First-principles data

## α-Zn2V2O7, +3% biaxial strain in the (001) plane, other dimensions held
r²SCAN results
average nearest-neighbor distance ⟨dNN⟩: 1.753 angstrom
distance from oxygen to the closest atom in its first coordination shell: 1.663 angstrom
longest center-to-vertex distance in the O coordination polyhedron: 1.780 angstrom

## SnGe2 (space group P-3m1)
rVV10 results
DOS within ~0.2 eV of EF: 0.064 states/eV per atom